Calculated properties

## the reaction Ir(EtCp)(chd)* + O* → Ir(cyclo[CH2CHCHCHCHCH])(EtCp)* + OH* on Ir(211) precovered with 7.7 O per nm², 1.82 nm² cell, chd: 1,3-cyclohexadiene
rev-vdW-DF2 results
C-H bond length in the transition state (breaking bond): 1.23 Å
hydrogen-oxygen distance in the activated complex (bond being formed): 1.38 Å
magnitude of the imaginary vibrational wavenumber at the saddle point, slab kept rigid: 771 1/cm
net Bader charge on the adsorbate in the activated complex: -0.17 e
ΔZPE‡ (forward): -0.05 eV

## the reaction Mo(acac)3* → Mo(CH3C(O)CC(CH3)O)(acac)2* + H* on Mo(110) precovered with 9.1 H per nm², 1.75 nm² cell, acac: acetylacetonate
rev-vdW-DF2 results
C-H bond length in the transition state (breaking bond): 1.53 Å
magnitude of the imaginary vibrational wavenumber at the saddle point, slab kept rigid: 1046 1/cm
net Bader charge on the adsorbate in the activated complex: -2.41 e
ΔZPE‡ (forward): -0.19 eV

## the reaction Rh(CH2CHCHCH2)(Cp)* + O* → Rh(cyclo[CCHCHCHCH])(CH2CHCHCH2)* + OH* on Rh(100)
rev-vdW-DF2 results
remark: a lower path, on which other bonds change too, may exist
C-H bond length in the transition state (breaking bond): 1.44 Å
hydrogen-oxygen distance in the activated complex (bond being formed): 1.24 Å
magnitude of the imaginary vibrational wavenumber at the saddle point, slab kept rigid: 1517 1/cm
net Bader charge on the adsorbate in the activated complex: -0.95 e
ΔZPE‡ (forward): -0.09 eV

## the reaction CH2CHCHCCH2* → CH2CCHCCH2* + H* on Al/Cu-terminated η2-CuAl(001) (axes b < c < a)
rev-vdW-DF2 results
C-H bond length in the transition state (breaking bond): 1.65 Å
magnitude of the imaginary vibrational wavenumber at the saddle point, slab kept rigid: 988 1/cm
net Bader charge on the adsorbate in the activated complex: -2.68 e
ΔZPE‡ (forward): -0.22 eV

## reaction Ru(dmpd)2* + O* → Ru(CH3C(CH)CHC(CH2)CH3)(dmpd)* + OH* on Ru(0001) precovered with 5.0 O per nm², 1.59 nm² cell, dmpd: 2,4-dimethylpentadienyl
rev-vdW-DF2 results
C-H bond length in the transition state (breaking bond): 1.35 Å
hydrogen-oxygen distance in the activated complex (bond being formed): 1.29 Å
magnitude of the imaginary vibrational wavenumber at the saddle point, slab kept rigid: 1397 1/cm
net Bader charge on the adsorbate in the activated complex: -0.50 e
ΔZPE‡ (forward): -0.12 eV